DFT results

According to r2SCAN+rVV10, bare Co(0001) (1.47 nm² cell) has a work function Φ of 5.10 eV.

According to PBEsol on rescaled r2SCAN geometries, a freestanding nanowire (growth direction [10-10], diameter 0.44 nm) of molybdenum phosphide (MoP) (P-6m2) (6 atoms per unit cell, composition Mo3P3) (remark: this method missed its lab check on elements' work functions; partly reconstructed from the ideal cut) has a work function of 4.50 eV.

At the PBEsol on rescaled r2SCAN geometries level, a freestanding nanowire (growth direction [110], diameter 0.98 nm) of titanium nitride (TiN) (Fm-3m) (24 atoms per unit cell, composition Ti12N12) (remark: this method missed its lab check on elements' work functions) shows a work function of 4.14 eV.

At the rev-vdW-DF2 level, Si-terminated HfSi(210) (unit cell with b < c < a) with an adsorbed layer of OH (1.07 nm² surface supercell) shows a work function for an areal density of 9.4 adsorbates per nm² of 4.02 eV and an average Bader charge per adsorbate at a coverage of 9.4 nm⁻² of -0.68 e.

At the r2SCAN+rVV10 level, molybdenum (100) surface, bare before adsorption, with 1.3 × 10¹⁴ N atoms/cm² adsorbed (surface unit cell of 0.79 nm²) (remark: r2SCAN+rVV10's magnetism here may be an artefact; this method missed its lab check on level shifts) shows a work function Φ of 3.94 eV and a Φ(modified) − Φ(unmodified) of -0.21 eV.

According to rev-vdW-DF2, (CH3)3CN adlayer/MoSi2(10-11) (hexagonal phase, Si-terminated) (1.07 nm² surface supercell) (remark: the surface itself rearranges; a forced packing, past saturation; may be far too high, as forms that rebuild the surface were set aside) has a work function for an areal density of 5.6 adsorbates per nm² of 2.99 eV and an average Bader charge per adsorbate at a coverage of 5.6 nm⁻² of -1.49 e.

According to rev-vdW-DF2, an atomic O adlayer on Mo/N-terminated β-Mo2N(001) (1.08 nm² surface supercell) has a work function for an areal density of 0.9 adsorbates per nm² of 4.22 eV, an average Bader charge per adsorbate at a coverage of 0.9 nm⁻² of -1.05 e, a work function for an areal density of 3.7 adsorbates per nm² of 4.55 eV, an average Bader charge per adsorbate at a coverage of 3.7 nm⁻² of -1.06 e, a work function for an areal density of 5.6 adsorbates per nm² of 4.69 eV and an average Bader charge per adsorbate at a coverage of 5.6 nm⁻² of -1.07 e.

According to RPBE//r2SCAN+rVV10, RuAl(110) slab, initially bare, with Br surface coverage of 12.0 atoms per square nanometre (surface unit cell of 1.00 nm²) (remark: a rebuilt layer, which a real surface needn't reach; r2SCAN+rVV10 missed its lab check on level shifts; r2SCAN+rVV10's magnetism here may be an artefact) has a work function Φ of 6.08 eV and a Φ(modified) − Φ(unmodified) of 1.49 eV.

According to PBEsol on rescaled r2SCAN geometries, a freestanding (112) thin film (t = 1.09 nm) of tantalum phosphide (TaP) (I4_1md) (10-atomic-layer slab, asymmetrically terminated, topmost layer Ta) (remark: this method missed its lab check on elements' work functions) has a mean work function φ (upper and lower surfaces) of 4.21 eV.

According to rev-vdW-DF2, an adlayer of CO on Si-terminated Mo3Si(110) (1.35 nm² cell) (remark: lies above a mixture of thinner and denser layers in rev-vdW-DF2) has a work function for an areal density of 6.7 adsorbates per nm² of 5.69 eV, an average Bader charge per adsorbate at a coverage of 6.7 nm⁻² of -0.32 e, a work function for an areal density of 7.4 adsorbates per nm² of 5.66 eV, an average Bader charge per adsorbate at a coverage of 7.4 nm⁻² of -0.34 e, a work function for an areal density of 8.9 adsorbates per nm² of 5.72 eV and an average Bader charge per adsorbate at a coverage of 8.9 nm⁻² of -0.43 e.

At the rev-vdW-DF2 level, Si-terminated NbSi2(10-12) with an adlayer of F atoms (1.53 nm² surface supercell) (remark: the surface itself rearranges; lies above a mixture of thinner and denser layers in rev-vdW-DF2) shows a work function for an areal density of 5.9 adsorbates per nm² of 5.37 eV and an average Bader charge per adsorbate at a coverage of 5.9 nm⁻² of -0.85 e.

At the rev-vdW-DF2 level, NH2 adlayer on Si-terminated Mo5Si3(110) (1.01 nm² surface supercell) (remark: the surface itself rearranges) shows a work function for an areal density of 9.9 adsorbates per nm² of 2.88 eV, an average Bader charge per adsorbate at a coverage of 9.9 nm⁻² of -0.66 e, a work function for an areal density of 11.9 adsorbates per nm² of 2.66 eV, an average Bader charge per adsorbate at a coverage of 11.9 nm⁻² of -0.67 e, a work function for an areal density of 13.9 adsorbates per nm² of 2.51 eV and an average Bader charge per adsorbate at a coverage of 13.9 nm⁻² of -0.71 e.

According to r2SCAN+rVV10, pseudomorphic Os on Mo(100) (3 monolayers) (remark: the slab's magnetism may be an artefact) has a work function Φ of 4.55 eV, a shortest bond from the contact layer to a substrate Mo atom of 2.66 Å, a Bader charge q per atom, first atomic layer of -0.53 e, a top-layer spin magnetic moment per atom (Hirshfeld, absolute value) of 0.26 μ_B and an ε_d − E_F (top layer) of -1.93 eV.

At the rev-vdW-DF2 level, a CH3O adsorbate layer on Si-terminated PtSi(011), indexed with b < a < c (1.58 nm² surface supercell) (remark: the surface itself rearranges; at best metastable in rev-vdW-DF2; may be far too high, as forms that rebuild the surface were set aside) shows a work function for an areal density of 8.9 adsorbates per nm² of 3.40 eV and an average Bader charge per adsorbate at a coverage of 8.9 nm⁻² of -0.81 e.

According to rev-vdW-DF2, single Ir atom on freestanding monolayer 1H-TaS2 with a V_Ta defect (initial adsorption site, periodic layer of 47 atoms per supercell) has a WF, atom side of 5.84 eV.

According to rev-vdW-DF2, an adlayer of cod molecules on the (211) surface of rhodium (1.07 nm² cell, cod: 1,5-cyclooctadiene) has a work function for an areal density of 0.9 adsorbates per nm² of 4.20 eV, an average Bader charge per adsorbate at a coverage of 0.9 nm⁻² of -0.06 e, a work function for an areal density of 1.9 adsorbates per nm² of 3.78 eV, an average Bader charge per adsorbate at a coverage of 1.9 nm⁻² of -0.19 e, a work function for an areal density of 2.8 adsorbates per nm² of 3.89 eV and an average Bader charge per adsorbate at a coverage of 2.8 nm⁻² of -0.16 e.

At the rev-vdW-DF2//r2SCAN+rVV10 level, copper (110) surface, bare before adsorption, with 16.7 × 10¹⁴ Br atoms/cm² adsorbed (surface unit cell of 0.72 nm²) (remark: a rebuilt layer, which a real surface needn't reach; r2SCAN+rVV10 missed its lab check on level shifts) shows a work function Φ of 5.95 eV and a Φ(modified) − Φ(unmodified) of 1.22 eV.

According to rev-vdW-DF2, adsorbed NH on the Al/Sc-terminated (111) surface of Al3Sc (1.16 nm² surface supercell) (remark: lies above a mixture of thinner and denser layers in rev-vdW-DF2) has a work function for an areal density of 8.6 adsorbates per nm² of 2.52 eV, an average Bader charge per adsorbate at a coverage of 8.6 nm⁻² of -1.58 e, a work function for an areal density of 12.1 adsorbates per nm² of 2.43 eV and an average Bader charge per adsorbate at a coverage of 12.1 nm⁻² of -1.58 e.

At the rev-vdW-DF2 level, an adlayer of Cp on Hf/N-terminated HfN(100) (1.54 nm² cell) (remark: the program warned about an electronic state) shows a work function for an areal density of 3.2 adsorbates per nm² of 3.84 eV, an average Bader charge per adsorbate at a coverage of 3.2 nm⁻² of -0.64 e, a work function for an areal density of 3.9 adsorbates per nm² of 4.11 eV, an average Bader charge per adsorbate at a coverage of 3.9 nm⁻² of -0.62 e, a work function for an areal density of 4.5 adsorbates per nm² of 4.33 eV and an average Bader charge per adsorbate at a coverage of 4.5 nm⁻² of -0.61 e.

At the rev-vdW-DF2 level, an adlayer of cod on Si-terminated IrSi(011) (axes b < a < c) (1.57 nm² cell, cod: 1,5-cyclooctadiene) (remark: at best metastable in rev-vdW-DF2; a forced packing, past saturation) shows a work function for an areal density of 5.1 adsorbates per nm² of 4.00 eV and an average Bader charge per adsorbate at a coverage of 5.1 nm⁻² of -0.69 e.

According to rev-vdW-DF2, an adlayer of atomic Ta on Al-terminated Al3Ta(110) (1.4 nm² cell) (remark: the surface itself rearranges) has a work function for an areal density of 17.9 adsorbates per nm² of 4.11 eV and an average Bader charge per adsorbate at a coverage of 17.9 nm⁻² of -0.14 e.

At the r2SCAN+rVV10 level, pseudomorphic Fe on Ir(111) (3 monolayers) shows a work function Φ of 4.50 eV, a shortest bond from the contact layer to a substrate Ir atom of 2.60 Å, a Bader charge q per atom, first atomic layer of 0.32 e, a top-layer spin magnetic moment per atom (Hirshfeld, absolute value) of 3.04 μ_B and an ε_d − E_F (top layer) of -1.25 eV.

According to rev-vdW-DF2//r2SCAN+rVV10, initially bare Al(110), after adsorbing 13.3 H per nm² (0.90 nm² cell) (remark: a rebuilt layer, which a real surface needn't reach; r2SCAN+rVV10 missed its lab check on level shifts) has a work function Φ of 4.62 eV and a Φ(modified) − Φ(unmodified) of 0.36 eV.

According to DFT-r2SCAN, a freestanding (110) thin film (t = 0.68 nm) of tungsten disilicide (WSi2) (I4/mmm) (thickness: 3 atomic layers, adsorbate: Cl (ordered, top side only), coverage: 5.6 atoms/nm²) (remark: this method missed its lab check on elements' work functions; magnetic here, unlike the bulk, perhaps spuriously) has a mean work function φ (upper and lower surfaces) of 5.10 eV.